Calculated properties

KYb(BH4)4 (space group C2/c) by r2SCAN -> linear pressure coefficient of E_g -27.2 meV/GPa, theoretical V(dE_g/dV) 0.16 eV, theoretical volume deformation potential of the minimum direct band gap 0.13 eV, bulk modulus −V(∂P/∂V) 5.9 GPa